Ti2N2ClBr, 2D sheet / HSE06 hybrid DFT (remark: doubtful) / ionisation energy 7.3 eV
GeS, 2D sheet, in-plane εxx = εyy = +1% / HSEsol / ionisation energy 5.7 eV
GaS, sheet, +0.5% uniaxial strain in its plane, at right angles to a shortest lattice vector / DFT (PBE) / ionisation energy 6.3 eV
AsSbSe3, 2D sheet / HSE06@PBE (remark: doubtful) / ionisation energy 5.4 eV
Re2Mo2S5Se3, 2D sheet / PBEsol+SOC (remark: doubtful) / ionisation energy 4.4 eV
In2SeS, 2D sheet / HSE06@PBE (remark: doubtful) / ionisation energy 6.5 eV
ZnCl2, 2D sheet, in-plane εxx = εyy = +1% / DFT (PBE) / ionisation energy 7.9 eV
HfZrN2Br2, sheet / DFT (PBEsol) / ionisation energy 6.2 eV
W3S5Se, 2D sheet, +0.75% uniaxial strain along the shortest lattice vector / DFT (PBE) (remark: doubtful) / ionisation energy 5.4 eV
Pb2SSe, 2D sheet / SCAN (remark: doubtful) / ionisation energy 4.4 eV
WSeTe, 2D sheet, in-plane εxx = εyy = -2.4% / HSE06@PBE / ionisation energy 4.9 eV
InSe, 2D sheet / DFT (PBE) / ionisation energy 5.9 eV
Sb2Se2Te, sheet / r2SCAN+D4 / ionisation energy 5.7 eV
ZrSSe, sheet / DFT (PBE) / ionisation energy 5.9 eV
Sc2Ge2S5, 2D sheet / r2SCAN meta-GGA / ionisation energy 6.2 eV
Sb2SeTe2, 2D sheet / HSE06 hybrid DFT (remark: doubtful) / ionisation energy 5.6 eV
AlN, 2D sheet / HSE06@PBE / ionisation energy 6.2 eV
Hf2TiS5Se, sheet, on the lattice of Hf2ZrS5Se / WC / ionisation energy 6.1 eV
InGaSe2, sheet / revPBE (remark: doubtful) / ionisation energy 5.9 eV
InGe2SbS5, 2D sheet / BLYP (remark: doubtful) / ionisation energy 5.2 eV
Ge2CO2, sheet, +1.5% biaxial strain in its plane / PBE+D3(BJ) / ionisation energy 7.5 eV
InBiSTe2, 2D sheet / DFT (PBE) (remark: doubtful) / ionisation energy 5.4 eV
WMoS4, 2D sheet, +0.75% in-plane uniaxial strain perpendicular to the shortest lattice vector / DFT (PBE) / ionisation energy 5.8 eV
PbSnO2, sheet, +1.5% uniaxial strain along a shortest lattice vector, other dimensions held / revPBE (remark: doubtful) / ionisation energy 5.3 eV
In2Ga2SSe3, 2D sheet / HSE06@PBE (remark: doubtful) / ionisation energy 6.4 eV
NiO2, 2D sheet, in-plane εxx = εyy = -1.5% / WC / ionisation energy 8.2 eV
PbI2, sheet / PBE0@PBE / ionisation energy 7.3 eV
HfSe3, 2D sheet / DFT (PBE) / ionisation energy 5.2 eV
Bi2Se3, 2D sheet, in-plane εxx = εyy = +2% / DFT (PBE) / ionisation energy 6.1 eV
WMoO6, 2D sheet, in-plane εxx = εyy = -1.5% / HSE06 hybrid DFT (remark: doubtful) / ionisation energy 8.9 eV
HfSeO, sheet / DFT (PBEsol) (remark: doubtful) / ionisation energy 3.6 eV
SnS2, 2D sheet / r2SCAN meta-GGA / ionisation energy 7.1 eV